Simulation summary

Crystal  Symmetry  Functional  D(E_F) [per eV per atom]
La2AuZn3Ge4  #115  DFT-r2SCAN  0.19
Sr2RhAu3In4  P-4m2  DFT-r2SCAN  0.49
Pt2Cu3Au3  #71  DFT-r2SCAN  0.41
Sr2Rh2Cd  #71  DFT-r2SCAN  0.56
Sc3Ag2Al4  C2/m  DFT-r2SCAN  0.61
Sc2ZrAlN  #123  DFT-r2SCAN  0.49
Ca3Ni6Cu2Al  #166  DFT-r2SCAN  0.55
TaGa2  I41/amd  DFT-r2SCAN  0.25
YAu3Ga2  #12  DFT-r2SCAN  0.29
Th6Si2PTe3  #12  r²SCAN+rVV10  0.56
Ca2ScZrBi4  P2/m  r²SCAN+rVV10  0.26
CuGaAl2  #123  DFT-r2SCAN  0.28